| formula | space group | case | method | result |
|---|---|---|---|---|
| KMnP | P4/nmm | - | DFT (r2SCAN) | shear elastic modulus 23.1 GPa; Young's modulus of elasticity 55.6 GPa; transverse contraction ratio 0.20; volumetric mass density 3.04 g/cm^3; bulk modulus −V(∂P/∂V) 29.5 GPa; universal anisotropy index (5G_V/G_R + K_V/K_R − 6) 1.3 |
| Mn3PSe8 | R-3m | - | r2SCAN+rVV10 | principal EFG component V_zz at the Mn site -0.99 ×10²¹ V/m²; electric field gradient asymmetry η at the manganese nucleus 0.55; magnitude of e²qQ/h at the Mn site 7.91 MHz; Mn NQR frequency ν_NQR (highest line) 2.26 MHz; principal EFG component V_zz at the P site 0.088 ×10²¹ V/m²; electric field gradient asymmetry η at the phosphorus nucleus 0.00 |
| CsCoF3 | C2/m | - | r2SCAN+U | average partial charge on cesium by Bader partitioning 0.92 e; average partial charge on cobalt by Bader partitioning 1.52 e; average partial charge on fluorine by Bader partitioning -0.81 e |
| FeAlTiO5 | Cmc2_1 | - | hybrid DFT (HSE06) | largest absolute integrated magnetization in any Fe atomic sphere 3.92 Bohr magnetons; largest absolute integrated magnetization in any O atomic sphere 0.14 Bohr magnetons |
| Y2RhAu3Ga4 | P-4m2 | - | DFT (r2SCAN) | bare plasma frequency ω_pl 4.50 eV; rms band velocity at the Fermi level 5.85 ×10⁵ m/s; ρλ 14.8 ×10⁻¹⁶ Ω m²; ω_p,min 4.29 eV; maximum plasma energy ħω_p 4.60 eV; electrical resistivity times electron mean free path (ρ·λ) for transport along the best axis 13.8 ×10⁻¹⁶ Ω m² |
| KSmS2 | R-3m | - | r2SCAN+rVV10 | number of 3p electrons per potassium atom in filled states 6.0; occupied K 3p band center relative to the valence band maximum -12.62 eV; number of 5d electrons per samarium atom in filled states 1.8; number of 3p electrons per sulfur atom in filled states 4.9; occupied S 3p band center relative to the valence band maximum -1.33 eV |
| SrAu2InAl | P4/nmm | - | DFT (r2SCAN) | interband contribution to ε_2 at 0.5 eV 107; interband contribution to ε_2 at 0.75 eV 48; interband contribution to ε_2 at 1 eV 35; interband contribution to ε_2 at 1.25 eV 25; interband contribution to ε_2 at 1.5 eV 24; interband contribution to ε_2 at 2 eV 16 |
| ZrCoP | Pnma | - | DFT (r2SCAN) | solar absorptance at zero transmittance 46 %; visible light transmission (VLT) through a 10 nm film 22 %; width of the hyperbolic region 0.00 eV; interband ε_2 averaged over 800–2500 nm 31 |
| Na2Hf(BO3)2 | R-3 | - | DFT (r2SCAN) | distance to the convex hull 0.0 meV/atom; cohesive energy 6.28 eV per atom; volumetric mass density 4.65 g/cm^3; formation energy E_f calculated with spin–orbit coupling (SOC) -2.827 eV per atom |
| Eu2AlSbO7 | Imma | - | DFT (r2SCAN) | magnitude of e²qQ/h at the Sb site 164 MHz; Sb NQR frequency ν_NQR (highest line) 48.9 MHz |
| Li5BS4 | Pmmn | - | DFT (r2SCAN) | distance to the convex hull 50 meV/atom; cohesive energy 3.82 eV per atom; volumetric mass density 1.79 g/cm^3 |
| Tl2CaNb2O7 | C2/m | - | r2SCAN+rVV10 | m* of holes at 7° from the a-axis 0.88 m_e; hole effective mass at 7 degrees from the direction perpendicular to the ab plane 1.1 m_e; b-axis hole mass m_h,b 1.2 m_e |
| Hf2RhGa2 | C2/m | - | DFT (r2SCAN) | enthalpy of formation -0.70 eV per atom |
| K2UO2Se2 | C2/m | - | DFT (r2SCAN) | hole mass 5° off the c-axis 2.0 m_e; b-axis hole mass m_h,b 4.7 m_e; hole mass 5° off the bc-plane normal 8.3 m_e |
| Zr5TiIr6 | C2/m | - | DFT (r2SCAN) | CIELAB lightness L* 77; color coordinate a* 0.00; b* coordinate in CIELAB colour space 1; CIELAB chroma C* 1 |
| Ca3Au2Al3 | Pnma | - | DFT (r2SCAN) | average partial charge on calcium by Bader partitioning 1.36 e; average partial charge on gold by Bader partitioning -2.79 e; average partial charge on aluminum by Bader partitioning 0.49 e |
| ZrFe4Pt | F-43m | - | DFT (r2SCAN) | R at λ = 450 nm 53 %; R at λ = 550 nm 60 %; R at λ = 633 nm 63 %; R at λ = 650 nm 63 % |
| SrMgPdGa2 | Imm2 | - | DFT (r2SCAN) | bare plasma frequency ω_pl 5.02 eV; rms band velocity at the Fermi level 6.36 ×10⁵ m/s; ρλ 14.1 ×10⁻¹⁶ Ω m²; ω_p,min 4.53 eV; maximum plasma energy ħω_p 5.54 eV; electrical resistivity times electron mean free path (ρ·λ) for transport along the best axis 13.0 ×10⁻¹⁶ Ω m² |
| Co2TiSn | P6_3/mmc | - | DFT (r2SCAN) | number of 3d electrons per cobalt atom in filled states 7.9; occupied Co 3d band centre relative to E_F -2.38 eV; number of 3d electrons per titanium atom in filled states 2.9; occupied Ti 3d band centre relative to E_F -2.37 eV; number of 5s electrons per tin atom in filled states 1.4; occupied Sn 5s band centre relative to E_F -8.87 eV |
| Au3SnSb2 | I4/mmm | - | DFT (r2SCAN) | interband contribution to ε_2 at 0.5 eV 72; interband contribution to ε_2 at 0.75 eV 54; interband contribution to ε_2 at 1 eV 51; interband contribution to ε_2 at 1.25 eV 75; interband contribution to ε_2 at 1.5 eV 39; interband contribution to ε_2 at 2 eV 22 |
| MgNbIrCu | F-43m | - | DFT (r2SCAN) | magnetic polarization J 0.032 T; spin polarisation at the Fermi level 8 % |
| NiTiF6 | R-3 | - | r2SCAN+U | bulk/shear modulus ratio 0.70; longitudinal sound velocity 4.34 km s⁻¹; transverse speed of sound 3.04 km s⁻¹; mean sound speed 3.30 km s⁻¹; T_Debye 423 K; amorphous limit of the lattice thermal conductivity 1.1 W m-1 K-1 |
| Rb2K2RuO4 | C2/m | Ru-99 Moessbauer spectrometry | DFT (r2SCAN) | Ru isomer shift relative to Ru metal 0.41 mm/s; electric quadrupole interaction parameter eQV_zz for ruthenium 0.13 mm/s; principal EFG component V_zz at the Ru site 1.66 ×10²¹ V/m²; electric field gradient asymmetry η at the ruthenium nucleus 0.37 |
| Gd3MnGaS7 | P63 | - | DFT (r2SCAN) | hole effective mass in the ab plane 6.8 m_e; c-axis hole effective mass 3.0 m_e |
| LaAg6In6 | Immm | - | DFT (r2SCAN) | width of the hyperbolic region 0.00 eV; interband ε_2 averaged over 800–2500 nm 45 |
| Sc4CoPt3 | Pmmm | - | DFT (r2SCAN) | logarithmic volume derivative of the magnetic moment 0.93; bulk modulus −V(∂P/∂V) 138 GPa |
| HfTiSn | P6_3/mmc | - | DFT (r2SCAN) | interband ε_2 averaged over 800–2500 nm 46 |
| Ca2MnNbO6 | P2_1/c | - | r2SCAN+U | electron band mass 0.64 m_e |
| CaMg10Ag2 | Fmmm | - | DFT (r2SCAN) | cell volume per atom 22.6 A^3/atom |
| BaNi2Sb2 | P2_1/m | - | DFT (r2SCAN) | CIELAB lightness L* 65; color coordinate a* 8; b* coordinate in CIELAB colour space 0.00; CIELAB chroma C* 8 |
| Sr3GaAlSi2 | Imm2 | - | DFT (r2SCAN) | number of 4s electrons per gallium atom in filled states 1.2; occupied Ga 4s band centre relative to E_F -6.93 eV; number of 4p electrons per gallium atom in filled states 2.7; occupied Ga 4p band centre relative to E_F -2.65 eV; number of 3p electrons per aluminum atom in filled states 2.5; occupied Al 3p band centre relative to E_F -2.82 eV |
| Ti6Rh7Al16 | Fm-3m | - | DFT (r2SCAN) | average partial charge on titanium by Bader partitioning 1.11 e; average partial charge on rhodium by Bader partitioning -4.29 e; average partial charge on aluminum by Bader partitioning 1.46 e |